DFT results

sodium indate (No. 166), H in an interstitial position (H_i) by the study of a defect (r2SCAN, against HSE06's band edges) → mid-gap defect formation energy in the most favourable chemical-potential limit 0.30 eV
alpha-quartz SiO2 (P3221), interstitial Cu by the study of a defect (r2SCAN, against HSE06's band edges) → mid-gap defect formation energy in the most favourable chemical-potential limit 2.28 eV, Cu_i formation energy (EF at midgap, elemental Cu reference) 2.28 eV